gaseous Mo(SiH3)CpCl2 | PW6B95-D3(BJ)//ωB97X-D3(BJ) (remark: the singlet is spin-contaminated, so the true gap may be twice this) | energy of the singlet state with respect to the triplet state 5.3 kJ/mol
gaseous Pt(OH)F5 | PBE0-D3(BJ)//ωB97X-D3(BJ) (remark: the singlet is spin-contaminated, so the true gap may be twice this; strong spin-orbit coupling is left out) | energy of the singlet state with respect to the triplet state 11.3 kJ/mol
gaseous MoCl3F | PW6B95-D3(BJ)//ωB97X-D3(BJ) (remark: the singlet is spin-contaminated, so the true gap may be twice this) | energy of the singlet state with respect to the triplet state 33.1 kJ/mol
gaseous Mo(NH2)3Cl | ωB97M-V//ωB97X-D3(BJ) | energy of the singlet state with respect to the triplet state 14.8 kJ/mol
gaseous Mo(CH3)3Cl | PW6B95-D3(BJ)//ωB97X-D3(BJ) (remark: the singlet is spin-contaminated, so the true gap may be twice this) | energy of the singlet state with respect to the triplet state 39.1 kJ/mol